First-principles data

Task: estimate the r²SCAN+rVV10 result for SnSeS (P63mc, hexagonal).
Answer: B/G 1.55, v_l 3.51 km s⁻¹, speed of sound (transverse waves) 2.06 km s⁻¹, Debye-averaged speed of sound 2.29 km s⁻¹, T_Debye 234 K and κ_min 0.50 W/m·K